Simulation summary

Crystal, Space group, Case, Functional, Share of the heat-carrying phonons' scattering that is by four-phonon collisions in r2SCAN with dispersion forces at 300 K [%], Free path beyond which half of the heat is carried at 300 K by the Boltzmann equation in r2SCAN [nm]
AgTe₄Y₅, I4/m, temperature: 300, r2SCAN+rVV10, 13.1, 29.9